Calculated properties

Compound  Case  Theory  Remark  Result
gaseous c-C2H4O⁺  doublet, cation of: ethylene oxide  ωB97X-D3(BJ)  -  C–H bond length 1.091 Å; C–C interatomic distance 1.460 Å; C–O bond length 1.463 Å
gaseous HCNH⁺  singlet, cation of: iminomethyl radical  ωB97X-D3(BJ)  -  C–H bond length 1.084 Å; R_C–N 1.129 Å; N–H bond length 1.016 Å
gaseous Cp⁻  singlet, anion of: cyclopentadienyl radical  ωB97X-D3(BJ)  -  C–H bond length 1.086 Å; length of the C-C bond 1.411 Å
gaseous triaz  name: the neutral radical of the 1,3-diisopropyltriazenido ligand  ωB97X-D3(BJ)  -  C–H bond length 1.101 Å; shortest C–C bond length 1.525 Å; longest C–C bond distance 1.530 Å; C–N bond length 1.475 Å; length of the N-N bond 1.251 Å
gaseous CH2=C=O⁺  doublet, cation of: ketene  ωB97X-D3(BJ)  -  C–H bond length 1.088 Å; C–C interatomic distance 1.384 Å; C–O bond length 1.121 Å
gaseous TMDSO  name: 1,1,3,3-tetramethyldisiloxane  ωB97X-D3(BJ)  -  C–H bond length 1.102 Å; minimum bond length d_min(Si–C) 1.860 Å; maximum bond length d_max(Si–C) 1.865 Å; Si–H bond length 1.494 Å; Si–O bond length 1.645 Å
gaseous c-C2H4O  name: ethylene oxide  ωB97X-D3(BJ)  -  C–H bond length 1.087 Å; C–C interatomic distance 1.462 Å; C–O bond length 1.422 Å
gaseous tBuI  name: tert-butyl iodide  ωB97X-D3(BJ)  -  C–H bond length 1.100 Å; length of the C-C bond 1.526 Å; C–I bond length 2.165 Å
gaseous NHtBu  name: tert-butylaminyl radical  ωB97X-D3(BJ)  -  C–H bond length 1.102 Å; shortest C–C bond length 1.532 Å; longest C–C bond distance 1.540 Å; C–N bond length 1.456 Å; N–H bond length 1.028 Å
O dangling bond (backed by one Si) with added CH3 near the interface of SiO2 on Si(001)  4.0 Å into the amorphous SiO2 from interface 1  r2SCAN  one site in one model; this method missed its lab check  d(C-H), q = 0 1.081 Å; harmonic-approximation C-H stretch wavenumber ν̃ at q = 0 3193 1/cm; anharmonic C–H stretching frequency, charge state 0 3084 1/cm; harmonic C–deuterium stretch wavenumber, q = 0 2344 1/cm; anharmonic C-deuterium stretching vibrational frequency in the 0 charge state 2285 1/cm
gaseous CH3OO  name: methylperoxyl radical  ωB97X-D3(BJ)  -  C–H bond length 1.090 Å; C–O bond length 1.442 Å; O–O interatomic distance 1.303 Å
gaseous C4H2⁻  doublet, anion of: butadiyne  ωB97X-D3(BJ)  the ion is at best metastable  C–H bond length 1.087 Å; shortest C–C bond length 1.265 Å; longest C–C bond distance 1.337 Å
gaseous triazole⁺  doublet, cation of: 1,2,4-triazole  ωB97X-D3(BJ)  -  C–H bond length 1.083 Å; minimum bond length d_min(C–N) 1.319 Å; maximum bond length d_max(C–N) 1.424 Å; N–H bond length 1.019 Å; length of the N-N bond 1.276 Å
gaseous CH2OH⁺  singlet, cation of: hydroxymethyl radical  ωB97X-D3(BJ)  -  C–H bond length 1.093 Å; R_C–O 1.245 Å; O–H bond length 0.982 Å
C dangling bond with three Si neighbors and an added H atom near the polar 4H-SiC/SiO2 interface  0.9 Å into the 4H-SiC from interface 2, the C face, (000-1), of 4H-SiC against SiO2  r2SCAN  one site in one model; this method missed its lab check  d(C-H), q = 0 1.093 Å; harmonic-approximation C-H stretch wavenumber ν̃ at q = 0 3069 1/cm; anharmonic C–H stretching frequency, charge state 0 2952 1/cm; harmonic C–deuterium stretch wavenumber, q = 0 2253 1/cm; anharmonic C-deuterium stretching vibrational frequency in the 0 charge state 2190 1/cm
gaseous nPrNH2  name: propylamine  ωB97X-D3(BJ)  -  C–H bond length 1.104 Å; length of the C-C bond 1.532 Å; C–N bond length 1.463 Å; N–H bond length 1.014 Å
gaseous HtBu-amd⁺  doublet, cation of: N,N'-di-tert-butylacetamidine  ωB97X-D3(BJ)  -  C–H bond length 1.099 Å; shortest C–C bond length 1.509 Å; longest C–C bond distance 1.549 Å; minimum bond length d_min(C–N) 1.311 Å; maximum bond length d_max(C–N) 1.499 Å; N–H bond length 1.011 Å
gaseous C2HF  name: fluoroacetylene  ωB97X-D3(BJ)  -  C–H bond length 1.064 Å; C–C interatomic distance 1.192 Å; C–F bond length 1.279 Å